## BaCoO₃(100) slab in Cmcm, slab thickness = 5.7 Å
HSEsol results
remark: doubtful: this k-mesh is coarse for a metal
electron affinity χ: 2.73 eV

## BiOS(100) slab in I4/mmm, slab thickness = 7.8 Å
HSEsol+SOC results
electron affinity χ: 3.65 eV

## As₂Cs₂In₂O(010) slab in C2/m, slab thickness = 6.5 Å
DFT (PBEsol) results
electron affinity χ: 3.10 eV

## Cs₂F₇Pa(001) slab in C2/c, slab thickness = 3.5 Å
DFT (PBEsol) results
electron affinity χ: 3.07 eV

## Tl2RuCl2Br4 in C2/m, (110) surface, 22.6 Å film
r2SCAN meta-GGA results
electron affinity χ: 5.97 eV

## AlAs₃In₂(110) slab in C222₁, slab thickness = 11.3 Å
DFT (PBEsol) results
electron affinity χ: 3.82 eV

## AuNa₃O₂(100) slab in P4₂/mnm, slab thickness = 9.7 Å
SOGGA results
electron affinity χ: 1.88 eV

## F₆Pb₂Sr(001) slab in Immm, slab thickness = 18.6 Å
HSE06 hybrid DFT results
electron affinity χ: 1.59 eV

## Na₂O₆TeZr(112̄0) slab in R3̄, slab thickness = 8.3 Å
DFT (PBEsol) results
electron affinity χ: 4.65 eV

## Be₂P₂Sr(100) slab in I4/mmm, slab thickness = 9.1 Å
HSE06 hybrid DFT results
electron affinity χ: 3.68 eV

## BBaF₅(100) slab in Pmn2₁, slab thickness = 12.4 Å
r2SCAN meta-GGA results
electron affinity χ: 0.97 eV

## Ba₂CuLiP₂(112̄0) slab in P6̄m2, slab thickness = 8.6 Å
HISS results
electron affinity χ: 1.74 eV